Task: estimate the HSE result for the (F_O–Ca_Ga) defect complex in beta-gallium(III) oxide (charge +1, spin 1/2, on the O site with 3 Ga at a mean 1.91 Å and the Ga site with 6 O at a mean 2.00 Å, about C1 symmetry, nucleus: O with 2 Ga at 1.90 to 2.07 Å and 1 Ca at 2.31 Å, with the most spin).
Answer: site-projected net spin of p character (PAW sphere) 0.675 electrons